First-principles data

According to r2SCAN meta-GGA, Mg7CuO8 [P4/mmm] has a lattice parameter a of 4.211 Å, a c-axis lattice parameter of 8.382 Å, a calculated density of 4.040 g cm⁻³ and an average distance from each atom to its closest neighbor of 2.089 Å.
According to r2SCAN meta-GGA, Zr8Zn4InGa3 [Immm] (-1.5% equibiaxial strain in (010)) has a density of states within about 0.4 eV of the Fermi energy of 0.663 states/eV per atom, an E(ε) − E(0) of 3.352 meV per atom and an avg. in-plane stress (+ = tension) of -1.867 GPa.